We ran LDA on Ba8Ir4Cu3Au in R3m (remark: doubtful: it includes the strain energy of another functional's geometry) and found that its mixing energy relative to Ba₂IrCu and Ba₂IrAu in the R3m structure is 0.132 meV/atom.